## TiNbSbO6 (01-1) (space group P-1, no. 2), top layer O (out of NbO), then O, O, Nb (out of NbO) and Sb, from the bulk band edges
HSE results
E_vac − E_CBM: 4.63 eV

## Ca7NbSi2N9 (010) (space group P21/m, no. 11), top layer Ca, then 2 Ca, from the bulk band edges
r²SCAN results
E_vac − E_CBM: 0.33 eV

## ottemannite ditin trisulfide (100) (space group Pnma, no. 62), top layer Sn (out of SnS), then S (out of SnS), S, Sn (out of SnS), S (out of SnS) and SnS, from the bulk band edges
HSE results
E_vac − E_CBM: 3.72 eV
experimental value: Sn2S3 (Pnma): electron affinity = 3.56 eV (single crystal, 300 K, XPS and IPES)

## CuZn(OH)3Cl (010) (space group P21/m, no. 11), top layer a half layer of H, then a half layer of O, a half layer of Cu, a half layer of O, a half layer of H and ZnOHCl, from the bulk band edges
r²SCAN+rVV10 results
E_vac − E_CBM: 4.44 eV

## SrTi2O5 (001) (space group C2, no. 5), top layer a half layer of Sr, then O, from the bulk band edges
HSE results
E_vac − E_CBM: 1.87 eV

## Sn6SiO8 (10-10) (space group P63mc, no. 186), top layer Sn, then O, from the bulk band edges
r²SCAN results
E_vac − E_CBM: 3.36 eV

## warwickite MgGaO(BO3), (001) surface, top layer a half layer of O, then Ga, from the bulk band edges
HSE results
E_vac − E_CBM: 3.51 eV

## Mn2SiO4 (space group Pnma), (100) surface, ending in Mn over 2 O, from the bulk band edges
HSE results
E_vac − E_CBM: 1.58 eV

## TiSiO4 (titanium orthosilicate) (space group F-43m, no. 216), (100) surface, top layer a half layer of O, then Si, from the bulk band edges
HSE results
E_vac − E_CBM: 3.10 eV

## RhBO3 (10-14) (space group R-3c, no. 167), top layer O, then RhBO, from the bulk band edges
HSE results
E_vac − E_CBM: 4.43 eV

## YOF (yttrium oxide fluoride) (space group Pnma, no. 62), (101) surface, top layer F, then F, from the bulk band edges
r²SCAN results
E_vac − E_CBM: 1.12 eV

## Ba2Si (dibarium silicide) (space group Pnma, no. 62), (001) surface, top layer Ba, then Si, from the bulk band edges
r²SCAN results
E_vac − E_CBM: 1.72 eV